Simulation summary

A C_i center in monoclinic zirconium dioxide (charge state +2, C1 symmetry) was studied in RPBE at r²SCAN's lattice, where its average C–O bond length over 2 bonds to the defect C equals 1.327 angstrom.
Within PBEsol at r²SCAN's lattice, a C_O center in monoclinic hafnia (space group P21/c, monoclinic) (charge state +4, 3-fold coordinated O site, C1 symmetry) is found to have an average C–O bond length over 2 bonds to the defect C of 1.318 angstrom.